First-principles data

Q: What does r2SCAN give for tetragonal Ti4CoRh3 [P4/mmm]?
A: The wavelength of the reflectance dip is 550 nm and the dip reflectivity R_dip is 45 %.